With LDA, we obtain for the (010) surface of VCoSi (Pnma) (5.3 Å film) a density of electronic states g(E) within roughly 0.2 eV on either side of the Fermi level of 1.454 states/eV per atom.